Simulation summary

Compound  Space group  Case  Theory  Calculated band gap [eV]
KIBr2  R-3m  -  SCAN  2.1
In4 N5 Sc1  -  slab model of the (100) surface, approx. thickness: 7 Å, orientation: {310} (parent cubic basis), substitution: Al for outermost In  HSE06  1.1
Au3In2Sb  Cmcm  -  HSEsol  0.0
Ge3 La2 Mg6  P-62m  (10-10) surface, 7.1 Å thick film  HSE06  0.0